*MoOCl₃ → *MoCl₃ + *O on Mo₅Si₃(110) (Si-terminated) was studied in r²SCAN+rVV10//rev-vdW-DF2 (remark: this method puts whole depositions too far uphill; a bond is so stretched that an adsorbate may be little more than its pieces), where its ΔE_rxn (species adsorbed separately) equals -1.26 eV.